Computed values

[r²SCAN] Mg14AgAl in P4/mmm: L* (CIELAB colour) = 96, CIE 1976 a* coordinate = 0.00, colour coordinate b* = 0.00, C* = 0.00
[r²SCAN] LaMgGa in P-62m: L* (CIELAB colour) = 83, CIE 1976 a* coordinate = -1, colour coordinate b* = 1, C* = 1
[r²SCAN] Ba2MgAg3 in Fmmm: L* (CIELAB colour) = 85, CIE 1976 a* coordinate = -3, colour coordinate b* = 5, C* = 6
[r²SCAN] Nb4RhPt3 in C2/m: L* (CIELAB colour) = 83, CIE 1976 a* coordinate = -1, colour coordinate b* = 4, C* = 4
[r²SCAN] Ag8Zn4Ga in C2/m: L* (CIELAB colour) = 90, CIE 1976 a* coordinate = 0.00, colour coordinate b* = 3, C* = 3
[r²SCAN] La5Pb3P in P6_3/mcm: L* (CIELAB colour) = 74, CIE 1976 a* coordinate = -1, colour coordinate b* = 5, C* = 5
[r²SCAN] RhPtP in Pcca: L* (CIELAB colour) = 76, CIE 1976 a* coordinate = 1, colour coordinate b* = 3, C* = 3
[r²SCAN] ScPdZnIn in F-43m: L* (CIELAB colour) = 75, CIE 1976 a* coordinate = 5, colour coordinate b* = 14, C* = 15
[r²SCAN] Y2Ti2Si2C in I4/mmm: L* (CIELAB colour) = 76, CIE 1976 a* coordinate = 1, colour coordinate b* = 0.00, C* = 1
[r²SCAN] Ba2PdAg in P2_1/m: L* (CIELAB colour) = 72, CIE 1976 a* coordinate = -1, colour coordinate b* = 4, C* = 4
[r²SCAN] ZnAlSn in P4/nmm: L* (CIELAB colour) = 94, CIE 1976 a* coordinate = 0.00, colour coordinate b* = 0.00, C* = 0.00
[r²SCAN] CaScNi4 in F-43m: L* (CIELAB colour) = 82, CIE 1976 a* coordinate = -5, colour coordinate b* = 7, C* = 8